Calculated properties

PBEsol run on Ti diffusion along the coincidence interface of Ru(0001) with Ti-terminated TiN(111), matched at 16:13 surface cells, rotated by 13.9°, TiN strained by 0.3% and 0.3% (remark: the same calculation in r2SCAN missed its lab check; an idealized interface) finished: energy penalty for substitutional occupancy by Ti relative to its most stable state there = 0.00 eV, relative stability of the Ti_Ru–V_Ru pair (energy above the most stable Ti state there) = 1.75 eV
r2SCAN run on GB diffusion of Ti in the Σ5 (210)[001] symmetric tilt GB of fcc Al (remark: this method missed its lab check) finished: energy penalty for substitutional occupancy by Ti relative to its most stable state there = 0.00 eV, relative stability of the Ti_Al–V_Al pair (energy above the most stable Ti state there) = 0.31 eV, energy of the Ti interstitial/interstitialcy relative to the lowest-energy Ti configuration there = 0.27 eV
r2SCAN run on Ti diffusion along the Σ17 (530)[001] symmetric tilt grain boundary in bcc Mo (remark: this method missed its lab check) finished: energy penalty for substitutional occupancy by Ti relative to its most stable state there = 0.00 eV, relative stability of the Ti_Mo–V_Mo pair (energy above the most stable Ti state there) = 1.24 eV, energy of the Ti interstitial/interstitialcy relative to the lowest-energy Ti configuration there = 1.48 eV
r2SCAN run on migration of Ti atoms through the bulk ruthenium lattice (remark: this method missed its lab check) finished: energy penalty for substitutional occupancy by Ti relative to its most stable state there = 0.00 eV, relative stability of the Ti_Ru–V_Ru pair (energy above the most stable Ti state there) = 2.77 eV
r2SCAN run on grain-boundary diffusion of Ti along the Σ11 (113)[1-10] symmetric tilt boundary of fcc Ir (remark: this method missed its lab check) finished: energy penalty for substitutional occupancy by Ti relative to its most stable state there = 0.00 eV, relative stability of the Ti_Ir–V_Ir pair (energy above the most stable Ti state there) = 1.26 eV
r2SCAN run on GB diffusion of Ti in the Σ5 (310)[001] symmetric tilt GB of fcc Rh (remark: this method missed its lab check) finished: energy penalty for substitutional occupancy by Ti relative to its most stable state there = 0.00 eV, energy of the Ti interstitial/interstitialcy relative to the lowest-energy Ti configuration there = 1.12 eV